First-principles data

Calculations on the reaction MoO(NH)(OH)Cl* → MoO(NH)Cl* + OH* on Mo/N-terminated β-Mo2N(001) with RPBE//rev-vdW-DF2 (remark: this method puts whole depositions too far uphill) yield a reaction energy for separately adsorbed reactants and products of 0.84 eV.
Calculations on the C_{N}-O_{N} associate in zinc-blende boron nitride (charge 0, atom: O with 4 B at 1.59 to 1.74 Å, part of the defect) with r²SCAN yield a net Bader charge on O in the ground state of -1.56 e.
With r2SCAN-D4//PBE0-D3(BJ), we obtain for the gas-phase reaction [InCl2I]2 → 2 InCl2I a dissociation enthalpy at 298 K of 122.4 kJ/mol.
Calculations on an O atom (bonded to 1 In and 2 Ga; 2.84 Å from the defect) at interstitial H (charge -1; as H on metal; nearest metals Zn at 1.7 Å, In at 1.8 Å, Zn at 2.9 Å, In at 3.2 Å and Ga at 3.3 Å) in amorphous InGaZnO4 of low density (4.75 g/cm³) with HSE06 on r2SCAN geometries (remark: such values missed their lab check; a learned potential made the glass; usually not the lowest form at this charge) yield a C_Q(¹⁷O) of 5.77 MHz.
Calculations on a surface Hf atom (bonded to 4 F and 4 O; 2.3 Å below the adsorbate-free surface's top heavy atom) beside intact adsorbed EtOH on fluorinated (-111) face of monoclinic-phase HfO2 carrying 18.3 fluorine atoms per square nanometer (coverage 0.76 × 10¹⁴ cm⁻²) with r2SCAN ΔSCF on r2SCAN+rVV10 geometries (remark: its lab check passed, but had no case like this; the surface is metastable, as it has a lower form; a bond of the surface opens; less sure for a transition metal in a compound) yield an EB(Hf 4f7/2) − EB(substrate Hf 4f7/2) of 1.05 eV, an initial-state component of the Hf 4f7/2 binding energy shift with respect to the substrate line of 0.75 eV and a ΔBE_final(Hf 4f7/2) vs. substrate peak of 0.30 eV.
With transition-state theory on rev-vdW-DF2//r2SCAN+rVV10, we obtain for the reaction O-H* + Hf(NMe2)4 → O-Hf(NMe2)3* + HNMe2 (Hf(NMe2)4 = tetrakis(dimethylamido)hafnium) at a full inhibitor layer of acetic acid (bound by AcOH + OH* → C2H3O2* + H2O; 3.8 per nm²), less one molecule per cell, on native-oxide model for ruthenium consisting of a disordered RuO2 layer on Ru(0001) with 3.8 OH per square nanometre (surface cell area 1.57 nm², p = 10 Pa) (remark: not checked against measurements; from a constrained structure, not a true saddle; its electronic state is in doubt; one patch of a glass that a learned potential made; other bonds change too; the reference layer relaxed to a lower form; with estimated vibrations) a log10 of the site-normalised net rate (s⁻¹) at 150 °C, parallel reactions not considered of 4.1, a log10 of the site-normalised net rate (s⁻¹) at 250 °C, parallel reactions not considered of 4.1 and a log10 of the site-normalised net rate (s⁻¹) at 350 °C, parallel reactions not considered of 4.0.
Calculations on SiH3I* → SiH2I* + H* on ZrSi2(021) with non-spin-polarized r2SCAN+rVV10//rev-vdW-DF2 (remark: the same calculation in rev-vdW-DF2 missed its lab check; these minima needn't be the lowest) yield a forward reaction barrier relative to the local minimum directly before the TS of 0.171 eV and an activation energy for the back reaction from the local minimum just after the saddle point of 0.928 eV.
Calculations on OH adsorbed on Si-terminated MnP-type RhSi(011) (axes b < a < c) with optB88-vdW//rev-vdW-DF2 (remark: the same calculation in rev-vdW-DF2 missed its lab check) yield a formation energy w.r.t. H2O(g) + H2(g) of -1.30 eV.
With transition-state theory on optB88-vdW//r2SCAN+rVV10, we obtain for the reaction N-H* + HfCp2Me2 → N-Hf(C5H5)Me2* + CpH (HfCp2Me2 = bis(cyclopentadienyl)dimethylhafnium) on AlN(0001) slab in which three of every four top aluminum atoms carry NH2 and the fourth carries NH3 (surface cell area 1.00 nm², p = 10 Pa) (remark: r2SCAN+rVV10 missed its lab check on sticking probabilities; crowded by its periodic images; other bonds change too; the polar slab has an unscreened field) a log10 of the site-normalised net rate (s⁻¹) at 150 °C, parallel reactions not considered of -21.4, a log10 of the site-normalised net rate (s⁻¹) at 250 °C, parallel reactions not considered of -17.6, a log10 of the site-normalised net rate (s⁻¹) at 350 °C, parallel reactions not considered of -15.1 and a log10 of the site-normalised net rate (s⁻¹) at 450 °C, parallel reactions not considered of -13.2.
With r2SCAN+rVV10, we obtain for one Ne atom in amorphous carbon-doped silicon oxide (SiCOH) with a methyl/Si molar ratio of two thirds (represented by Si27C18O45H54) (remark: not checked against measurements; the glass is a bond-switching model) a binding energy at the deepest site in the host (free gas as zero, negative if bound, median across 5 cells) of -0.15 eV and a median of the minimum-energy-site solution energies of 5 cells (ZPVE included, free gas as reference, negative means bound) of -0.13 eV.
Calculations on Mg in place of one Al atom in the top plane of the Al/Co-terminated CoAl(110) surface with rev-vdW-DF2 yield a height h of Mg above the top atoms of the bare surface of 0.35 angstrom, a distance of Mg from the ideal lattice position of 0.35 angstrom, a shortest d(Mg–Co) of 2.59 angstrom, a shortest d(Mg–Al) of 2.88 angstrom, a Bader net atomic charge Q(Mg) of 1.39 e and a largest atomic displacement in the host lattice of 0.09 angstrom.
Calculations on polar orthorhombic (Pca21) HfO2 with Ni on 6.25% of the cation sites and compensating vacancies on 3.12% of the O sites (unstressed, one Hf30Ni2O62 SQS, uniform polarization inversion, polar → tetragonal → reversed polar) with r2SCAN+rVV10 (remark: the tetragonal structure is distorted) yield a mean anion displacement relative to the cations of 0.501 angstrom and an average effective charge carried by an anion during switching of -1.96 e.
Calculations on the second transition state in the aqueous cleavage of the Si-O bond of Si(OH)3-OGa(OH)2(H2O) (a cluster model of a silicate of Ga) by HF (3 further explicit waters, etchant at 1 mol/L, associative path; at this point: 2 H transfers) with B3LYP-D4/C-PCM yield a r(Si–O_leaving) of 1.739 angstrom and an imaginary-mode frequency νi (magnitude) of 702 1/cm.
With r²SCAN, we obtain for the 24 Zn atoms in amorphous In-Ga-Zn oxide (In:Ga:Zn = 3:1:2) (defect-free, quenched sample 7) (remark: such values missed their lab check; a learned potential made the glass) an avg. ⁶⁷Zn QCC magnitude (C_Q, all sites) of 20.8 MHz, a mean absolute ⁶⁷Zn quadrupolar coupling constant C_Q over the 18 sites coordinated by 4 O atoms of 19.9 MHz and a mean absolute ⁶⁷Zn quadrupolar coupling constant C_Q over the 5 sites coordinated by 5 O atoms of 18.9 MHz.
With PBE0-D3(BJ)//ωB97X-D3(BJ), we obtain for the splitting of a free GaH(PH3) molecule into neutral Ga(PH3) and H fragments (remark: not checked against measurements) a BDE at 0 K of 2.66 eV.
Calculations on a Zn atom (bonded to 4 O at 1.95 to 2.04 Å) (the higher in coupling of 2 such) in amorphous In-Zn oxide (In:Zn = 1:1) (defect-free, quenched sample 1) with r²SCAN (remark: such values missed their lab check; a learned potential made the glass) yield a C_Q(⁶⁷Zn) of 25.4 MHz and an EFG tensor asymmetry of 0.34.
Calculations on an O atom (bonded to 3 In and 1 Zn at 2.10 to 2.40 Å) in amorphous In-Ga-Zn-O (In:Ga:Zn = 3:1:1) (quenched structure 4, no defects) with r2SCAN with semicore states (remark: such values missed their lab check; a learned potential made the glass) yield a C_Q(¹⁷O) of 3.42 MHz.
With rev-vdW-DF2//r2SCAN+rVV10, we obtain for the reaction Hf(NMe2)4 → C8H23HfN4* + H* (by C-H scission; Hf(NMe2)4 = tetrakis(dimethylamido)hafnium) at a full inhibitor layer of butanethiol (bound by BuSH → C4H9S* + H*; 5.1 per nm²), less one molecule per cell, on clean (001) surface of C54-TiSi2 (supercell area of 1.57 nm²) (remark: not checked against measurements; an unconfirmed saddle; the slab has a lower form) a transition-state energy relative to the separated reactants of 1.63 eV, an energy barrier with respect to the adsorbed state of 2.20 eV and a change in transition-state energy on inhibition, inhibited minus uninhibited, most favourable site on each surface of 3.88 eV.
Calculations on ScCp2Cl adsorbed on Sc/Si-terminated ScSi(010) (axes c < a < b) with r2SCAN+rVV10//rev-vdW-DF2 (remark: the same calculation in rev-vdW-DF2 missed its lab check) yield an E_ads (negative if bound) of -2.55 eV and a formation energy (reference phases: Sc(s), CH4(g), HCl(g), H2(g)) of 6.28 eV.
With rev-vdW-DF2//r2SCAN+rVV10, we obtain for the etch step *AlI + *I → AlI2(g) (the Al is an adatom, and takes I from the terrace) on Al(111) with 0.9 I per nm² on its terrace (1.10 nm² cell) (remark: not checked against measurements; the saddle may be that of another motion) a ΔE‡ of 0.01 eV and a reverse barrier height referenced to the adsorbed products of 0.28 eV.
Calculations on an O atom (bonded to 1 Ga and 3 Zn; 2.72 Å from the defect) at an O vacancy holding two H (charge 0; as two H on metals; the missing O was bonded to 2 In and 1 Ga; nearest metals Ga at 1.8 Å, In at 2.1 Å, Zn at 3.0 Å, In at 3.2 Å and Zn at 3.4 Å) in amorphous In-Ga-Zn-O (In:Ga:Zn = 5:1:6) with HSE06 on r2SCAN geometries (remark: such values missed their lab check; a learned potential made the glass; includes a lasting rearrangement of the glass) yield a C_Q(¹⁷O) of 4.22 MHz.
Calculations on gaseous Ge(iBu)4 with PBE0-D3(BJ) yield an electric dipole moment of 0.00 D, a HOMO energy, E_HOMO of -7.38 eV, a calculated energy difference between the LUMO and the HOMO of 7.12 eV, a ZPE of 1283.0 kJ/mol, a standard absolute molar entropy, 298 K of 665 J/(mol K) and a harmonic wavenumber of the most intense infrared absorption of 3116 1/cm.
Calculations on the gas-phase reaction Al(OMe)3 + H2S → Al(OMe)2(SH) + MeOH with PBE0-D3(BJ) (remark: not checked against measurements; the saddle lies below the separated products; the reactants first form a complex; the barrier from the reactants' complex may be much higher) yield an enthalpy of activation at 298 K (one step, relative to separated reactants) of -34.9 kJ/mol and an activation entropy at 298 K and 1 bar for a single step, relative to separated reactants of -145 J/(mol K).
Calculations on a free-standing ZrO2 slab (parent phase: polar orthorhombic Pca21, orientation: (001), cation layers: 6) (polarization along c, 1×2 surface cell, positive and negative polar surfaces bearing 2 OH⁻ and 2 H⁺ respectively, Sr-doped (1 on Zr sites, with 1 O vacancy, per 53 Å² cell), dopants in the surface cation layer on the positive side) with LDA on r2SCAN+rVV10 geometries (remark: not checked against measurements; sensitive to the arrangement of H) yield an E_vac offset change vs. undoped film (P+ face minus P− face) of 0.53 eV.